1. NbOBrI, nanosheet, +1.5% biaxial strain in its plane: DFT-PBEsol E_vac − E_CBM 4.70 eV